Within LDA, YInN2 (I41/amd) (remark: doubtful: it includes the strain energy of another functional's geometry) is found to have a formation energy of -1.1 eV per atom.
A sheet of 4H-lead iodide (number of layers: 1) was studied in PBE+D3(BJ), where its formation energy equals -0.9 eV per atom.
CaHfIrZn (F-43m) was studied in RPBE (remark: doubtful: it includes the strain energy of another functional's geometry), where its formation energy equals -0.3 eV per atom.
Within PBEsol, Se3SnTeW (C2/m) is found to have a formation energy of -0.2 eV per atom.